DFT results

[r2SCAN+rVV10] monoclinic Bi3SbTe6 (space group P21/m, No. 11): net magnetic moment μ = 0.0 μB/atom
[r²SCAN] tetragonal GaS3Sc4 (space group I4/mmm, No. 139): net magnetic moment μ = 0.0 μB/atom
[r²SCAN] rhombohedral Pd3Rh2 (space group R-3m, No. 166) (remark: the magnetic order is undecided): net magnetic moment μ = 0.1 μB/atom
[r²SCAN] tetragonal Al3AuNb2 (space group P4/mmm, No. 123): net magnetic moment μ = 0.0 μB/atom
[HSEsol] tetragonal CdNa2S4Sn (space group I-4, No. 82): net magnetic moment μ = 0.0 μB/atom
[HSE06+D3] orthorhombic Lu2S4Sr (space group Pnma, No. 62): net magnetic moment μ = 0.0 μB/atom
[r2SCAN+rVV10] Ga2TeS2 (space group Cc): net magnetic moment μ = 0.0 μB/atom
[r²SCAN] β-SrCN2 (space group R-3m): net magnetic moment μ = 0.0 μB/atom